DFT results

crystal & space group & case & theory & remark & result \\
\hline
AlN(11$\bar{2}$0) (clean surface) & - & reaction Si2H6(g) → SiH3* + SiH3* (dissociative adsorption; SiH3 goes to the N atom and SiH3 to the Al atom) at two bonded surface atoms (bare Al and bare N), A$_{cell}$ = 1.07 nm² & r²SCAN+rVV10 & charges from the smooth valence density & Bader charge of the reacting N atom at the transition state -2.41 e; Bader charge of the reacting Al atom at the transition state 2.35 e \\
6-atom Sb cluster on bare β-Si$_3$N$_4$(0001) & - & lowest in energy among the flat-lying isomers & r²SCAN+rVV10 & the surface is metastable, as it has a lower form; the flat form isn't level & shortest Sb-Sb distance within the cluster 2.95 Å; shortest distance to a surface N atom 2.05 Å; net Bader charge on the cluster 2.59 e; net Hirshfeld spin moment on the cluster 0.0 μB; adhesion energy against the free cluster frozen in this shape (positive if bound) 14.96 eV \\
silicon (001) (clean, 2x1 reconstruction) & - & band of the symmetric Si-Cl stretch of Cl bonded to Si (mixed with the motion of the slab's own bonds; Ge-Si stretch of Si bonded to three Cl and Ge; the lower in wavenumber of 2 such; one mode per cell) at the reacting site after the step SiHCl3(g) → SiCl3* + H* (at the two atoms of one dimer (bare Si and bare Ge)), 2.4 nm² per periodic cell & rev-vdW-DF2 & the product may have lower forms; less sure, as it couples to atoms that were held & harmonic wavenumber 294 cm-1 \\
(OH + H)/Ge(100)-(2×1) with one pair on every dimer and all pairs oriented alike along the row & - & band of the umbrella of CH3 bonded to Si (3 modes per cell) at the reacting site after the step O-H* + SiMe3(NMe2) → O-SiMe3* + HNMe2, 1.3 nm² per periodic cell & r²SCAN+rVV10 & not checked against measurements; the product may have lower forms & infrared intensity (per cell, field normal to the surface) 20 km/mol \\
cubic magnesium zinc selenide (MgZn$_3$Se$_4$) & P$\bar{4}$3m & Pd$_{Zn}$, chemically ordered alloy & DD-RSH-CAM & - & zero phonon line (hole capture at charge -1) 1.71 eV; relaxation energy (hole capture at charge -1) 0.28 eV; mean phonon energy (hole capture at charge -1) 27 meV; lower bound on the Huang Rhys factor (hole capture at charge -1) 10.5; classical barrier to nonradiative capture (hole capture at charge -1) 1.83 eV; emission peak if radiative (hole capture at charge -1) 1.43 eV \\
adsorbed-state dissociation Ru(CH$_3$C(O)CHC(CH$_2$)O)* → Ru* + CH$_3$C(O)CHC(CH$_2$)O* on RuAl(110) terminated by both Al and Ru & - & - & harmonic transition-state theory on RPBE//rev-vdW-DF2 & the saddle has no imaginary mode on a rigid slab & log10 of the forward rate constant in s⁻¹ (200 °C) 4.6; log10 of the forward rate constant in s⁻¹ (300 °C) 6.1; log10 of the forward rate constant in s⁻¹ (400 °C) 7.2; log10 of the backward rate constant in s⁻¹ (300 °C, per site at unit coverages) 9.2 \\
amorphous InGaZnO4 (cooled at 3 K/ps) & - & Ga atom (with a share of the trapped electrons; neighbours O at 1.89, 1.89 and 1.99 Å; nearest metal Zn at 2.50 Å; 1.43 Å from the defect) at an O vacancy with one H 2.4 Å away (charge -1; as H on metal; the missing O was bonded to 2 Ga and 1 Zn; the metals nearest to the vacant site are Zn at 1.4 Å, Ga at 1.4 Å, Ga at 2.0 Å, Zn at 3.4 Å and Zn at 3.7 Å) & LAK on r²SCAN geometries & such values missed their lab check; a learned potential made the glass; it may ionize in a larger cell; metals trap two of the electrons, and in HSE06 such forms are almost never as stable as charge +1 & quadrupole coupling C_Q of ⁷¹Ga -25.1 MHz; field-gradient asymmetry η 0.70 \\
Si substituting for Al at the coincidence interface of NiAl(110) with N-terminated wurtzite AlN(000-1) & - & one solute atom per 0.93 nm², matched at 8:11 surface cells, rotated by 12.4°, AlN strained by 3.7% and -2.7% & r2SCAN & not checked against measurements; an idealized interface, with no sites tried inside the AlN; the conductor would break within itself first & free-surface segregation energy from a substitutional site in bulk NiAl (negative if bound) (solute on the NiAl fracture surface) -0.48 eV \\